First-principles data

Compound, System, Method, Remark, Log10 of the uptake rate on Ru(0001) over that on SiO2 (150 °C), Log10 of the uptake rate on Ru(0001) over that on SiO2 (250 °C), Log10 of the uptake rate on Ru(0001) over that on SiO2 (350 °C)
Ru(0001) (clean) vs. a-SiO2 (4.1 OH nm⁻²), "initial uptake of HfI4 after the inhibitor butanal (100 Pa; a full layer wherever it stays), 10 Pa precursor partial pressure", transition-state theory on optB88-vdW//r2SCAN+rVV10 (no better than guessing on published processes), "r2SCAN+rVV10 missed its lab check on sticking probabilities; first steps on ideal surfaces, not a film's selectivity; one patch of a glass that a learned potential made; the reference surface relaxed to a lower form; the slab has a lower form; this approach missed its lab check on selectivity; uptake on Ru(0001) is rough", -1.0, -1.9, -2.5